compound & space group & case & method & remark & work function φ [eV] \\
\hline
V2MoB4 & Immm & (100) surface, 7.5 Å film & HSE12s & - & 4.6 \\
Ca₂O₆RhRu (110) surface & C2/m & 8.9 Å thick film & DFT (PBEsol) & doubtful & 4.8 \\
MnNi₅ (100) surface & Cmmm & 3.5 Å thick film & vdW-DF-cx & - & 4.5 \\
Heusler AlCo₂Zr (110) surface & - & 8.5 Å thick film & DFT-LDA & - & 4.3 \\
YNiP2 & I-4m2 & (100) surface, 5.7 Å film & r2SCAN+rVV10 & - & 3.9 \\
MoAl & - & (100) film, about 8 Å thick, with Ti for the outermost Al & DFT (PBEsol) & - & 4.1 \\
Zr3N2 & Immm & (100) surface, 9.8 Å film & hybrid DFT (HSE06) & - & 3.0 \\
Ag₃Au₂Zn₆ & - & (001) slab, thickness: approx. 10 Å, indexing: ordered cell, substitution: Cu for outermost Au & HISS & - & 4.4 \\
Rh₂Zn (001) surface & I4/mmm & 21.9 Å thick film & DFT (PBEsol) & - & 5.2 \\
CaLa3Pt2 & Pmc21 & (110) surface, 13.0 Å film & SG4 & - & 2.5 \\
CuGa₂Pd₃ (110) surface & P4/mmm & 8.9 Å thick film & DFT (r2SCAN) & - & 4.8 \\
ZrNiSi & I4/mmm & (001) surface, 6.5 Å film & DFT (PBEsol) & - & 3.1 \\